First-principles data

According to r2SCAN+rVV10, a short-circuited Ru(0001)/Hf₀.₅Zr₀.₅O₂(111)/Ru(0001) capacitor with a polar Pca2_1 film (6 cation planes thick, ordered alloy, hcp Ru strained to fit the film, abrupt single-domain model, polarization counted from cubic fluorite, with Y in place of all the outermost cations and 1/2 O removed for each outermost cation at its top interface, polarized away from the top interface, at the interface that the polarization points away from) (remark: not checked against measurements; the film reconstructed here) has an area-normalised count of contacts from film oxygen to electrode ruthenium of 13.3 per nm², a shortest contact distance between film O and electrode Ru atoms of 2.12 Å, a ⟨d⟩ of O(film)–Ru(electrode) contacts of 2.22 Å, an area-normalised count of contacts from film yttrium to electrode ruthenium of 35.3 per nm², a shortest contact distance between film Y and electrode Ru atoms of 3.02 Å and a ⟨d⟩ of Y(film)–Ru(electrode) contacts of 3.52 Å.